potassium thorium chloride K₂ThCl₆ (P3̄) | r2SCAN+rVV10 | formation enthalpy -2.47 eV/atom
Ra₃IBr₅ (Imm2) | HSE06 | calculated minimum direct band gap 5.03 eV